Simulation summary

When the (100) face of calcium gallate in Fd-3m is calculated with r2SCAN (remark: may be polar), the γ_surf is 1.4 J m-2.
When the (11-20) face of TiW3 in R-3m is calculated with r2SCAN, the γ_surf is 3.0 J m-2.
When the (110) face of AsBeGaTe in Pna21 is calculated with r²SCAN+rVV10, the γ_surf is 0.6 J m-2.
We ran PBEsol on the (10-12) face of C40 niobium disilicide and found that its γ_surf is 2.5 J m-2.
When the (001) face of BiCs3Te3 in C2/c is calculated with r²SCAN+rVV10, the γ_surf is 0.2 J m-2.
When the (11-26) face of B4SiTi3 in P-6m2 is calculated with PBEsol, the γ_surf is 3.1 J m-2.
When the (021) face of potassium cuprate(III) in Pmmm is calculated with r²SCAN+U, the γ_surf is 0.3 J m-2.
We ran r2SCAN on the (0001) face of barium monoaluminate in P-31m (remark: may be polar) and found that its γ_surf is 2.0 J m-2.